Calculated properties

NASICON-type NaHf2(AsO4)3; r2SCAN; strongest IR peak position 827 cm-1; intensity of the strongest IR band 6767 km/mol; total integrated IR intensity 15575 km/mol; maximum polar-mode LO frequency ωLO 1041 cm-1
cubic NbVF6 (Fm-3m); r2SCAN+U and HSE06; strongest IR peak position 539 cm-1; intensity of the strongest IR band 2774 km/mol; total integrated IR intensity 3091 km/mol; maximum polar-mode LO frequency ωLO 654 cm-1
monoclinic MnAl2Se2S2 (C2); r2SCAN and HSE06; strongest IR peak position 418 cm-1; intensity of the strongest IR band 616 km/mol; total integrated IR intensity 2587 km/mol; maximum polar-mode LO frequency ωLO 472 cm-1
LaZr3F15 (R3m); r2SCAN; strongest IR peak position 541 cm-1; intensity of the strongest IR band 1776 km/mol; total integrated IR intensity 8701 km/mol; maximum polar-mode LO frequency ωLO 659 cm-1
rhombohedral CaLa2SnO6 (R-3); r2SCAN; strongest IR peak position 344 cm-1; intensity of the strongest IR band 4034 km/mol; total integrated IR intensity 8263 km/mol; maximum polar-mode LO frequency ωLO 647 cm-1
alpha-V2O5 (Pmmn); r2SCAN+rVV10 and r2SCAN; strongest IR peak position 499 cm-1; intensity of the strongest IR band 4129 km/mol; total integrated IR intensity 12109 km/mol; maximum polar-mode LO frequency ωLO 1104 cm-1
trigonal CaSbAsO6 (P-31c); r2SCAN; strongest IR peak position 526 cm-1; intensity of the strongest IR band 2552 km/mol; total integrated IR intensity 5875 km/mol; maximum polar-mode LO frequency ωLO 734 cm-1
rhombohedral SrLa2HfO6 (R3); r2SCAN; strongest IR peak position 305 cm-1; intensity of the strongest IR band 3686 km/mol; total integrated IR intensity 9272 km/mol; maximum polar-mode LO frequency ωLO 639 cm-1
orthorhombic Na3AgO2 (Ibam); r2SCAN; strongest IR peak position 296 cm-1; intensity of the strongest IR band 450 km/mol; total integrated IR intensity 1704 km/mol; maximum polar-mode LO frequency ωLO 548 cm-1
K2PtH6 (Fm-3m); r2SCAN; strongest IR peak position 1744 cm-1; intensity of the strongest IR band 5510 km/mol; total integrated IR intensity 5872 km/mol; maximum polar-mode LO frequency ωLO 1817 cm-1
marcasite-type OsAs2; r2SCAN; strongest IR peak position 180 cm-1; intensity of the strongest IR band 557 km/mol; total integrated IR intensity 1448 km/mol; maximum polar-mode LO frequency ωLO 288 cm-1
Y2Cu2O2TeSe (P4mm); r2SCAN; strongest IR peak position 361 cm-1; intensity of the strongest IR band 2867 km/mol; total integrated IR intensity 5437 km/mol; maximum polar-mode LO frequency ωLO 563 cm-1
rhombohedral Mg3Al2Se6 (R3); r2SCAN+rVV10 and r2SCAN; strongest IR peak position 330 cm-1; intensity of the strongest IR band 934 km/mol; total integrated IR intensity 3509 km/mol; maximum polar-mode LO frequency ωLO 393 cm-1
tetragonal Hg2Cd3SeS4 (I-4m2); r2SCAN+rVV10 and r2SCAN; strongest IR peak position 218 cm-1; intensity of the strongest IR band 805 km/mol; total integrated IR intensity 3139 km/mol; maximum polar-mode LO frequency ωLO 288 cm-1
cubic SrSnF6 (Fm-3m); r2SCAN; strongest IR peak position 559 cm-1; intensity of the strongest IR band 1225 km/mol; total integrated IR intensity 1754 km/mol; maximum polar-mode LO frequency ωLO 623 cm-1
monoclinic SrMo2O4(AsO4)2 (P21/c); r2SCAN; strongest IR peak position 770 cm-1; intensity of the strongest IR band 3256 km/mol; total integrated IR intensity 14169 km/mol; maximum polar-mode LO frequency ωLO 1001 cm-1
monoclinic AgIrS2 (P21/m); r2SCAN; strongest IR peak position 167 cm-1; intensity of the strongest IR band 18.6 km/mol; total integrated IR intensity 53.6 km/mol; maximum polar-mode LO frequency ωLO 388 cm-1
Y2CrVO8 (F222); r2SCAN+U and HSE06; strongest IR peak position 754 cm-1; intensity of the strongest IR band 2475 km/mol; total integrated IR intensity 11860 km/mol; maximum polar-mode LO frequency ωLO 963 cm-1
Al(OH)3 (P212121); r2SCAN; strongest IR peak position 3225 cm-1; intensity of the strongest IR band 1101 km/mol; total integrated IR intensity 6496 km/mol; maximum polar-mode LO frequency ωLO 3614 cm-1
tetragonal Ag2GaAlTe4 (I-4); r2SCAN+rVV10 and r2SCAN; strongest IR peak position 305 cm-1; intensity of the strongest IR band 522 km/mol; total integrated IR intensity 1331 km/mol; maximum polar-mode LO frequency ωLO 316 cm-1
monoclinic Pt2SnSe6 (C2/m); r2SCAN+rVV10 and r2SCAN; strongest IR peak position 160 cm-1; intensity of the strongest IR band 212 km/mol; total integrated IR intensity 970 km/mol; maximum polar-mode LO frequency ωLO 238 cm-1
orthorhombic Sr3O2(AsO4) (Cmc21); r2SCAN and HSE06; strongest IR peak position 786 cm-1; intensity of the strongest IR band 502 km/mol; total integrated IR intensity 4406 km/mol; maximum polar-mode LO frequency ωLO 827 cm-1
rhombohedral Ca3SeF3 (R-3); r2SCAN; strongest IR peak position 223 cm-1; intensity of the strongest IR band 902 km/mol; total integrated IR intensity 2387 km/mol; maximum polar-mode LO frequency ωLO 407 cm-1
orthorhombic LaBS3 (Pna21); r2SCAN; strongest IR peak position 808 cm-1; intensity of the strongest IR band 556 km/mol; total integrated IR intensity 2693 km/mol; maximum polar-mode LO frequency ωLO 886 cm-1